- wurtzite GaN [P63mc], Ga on N's site, charge 0, spin 1, about C3v symmetry, nucleus: Ga with 3 N at 1.92 to 1.94 Å and 1 Ga at 2.30 Å, 2.3 Å from the atom with the most spin, mean of 3 alike: PBEsol on HSE06 geometries (remark: the isotropic part lacks core polarization) Fermi contact term for ⁶⁹Ga 236 MHz, ⁶⁹Ga anisotropic hyperfine parameter b (A∥ = a + 2b) 31.6 MHz